Computed values

monoclinic InGaO$_{3}$ [C2/m, no. 12] by DFT-PBE => ΔE$_{f}$ -1.70 eV per atom
ordered TiGe$_{0.5}$Si$_{1.5}$ [C2, no. 5], (100)-oriented surface, 4.2 Å film by DFT-PBEsol => mean distance to the closest neighbouring atom 2.461 Å, slab thickness between the outermost nuclei 2.446 Å, smallest interatomic separation 2.406 Å
TiVP$_{4}$O$_{14}$ [P1, no. 1] by WC (remark: doubtful: it includes the strain energy of another functional's geometry) => ΔE$_{f}$ -2.30 eV per atom
Si2GeC [P3m1] by DFT (LDA) => V/N 14.7 A^3/atom